Simulation summary

Al₂Co₄NiCr (space group #166)
functional: DFT (r2SCAN)
remark: doubtful: it includes the strain energy of another functional's geometry
E_f: -0.21 eV per atom

AlFeRuRe (space group #216), on the lattice of MnRuFeAl
functional: DFT-PBEsol
compression modulus: 379 GPa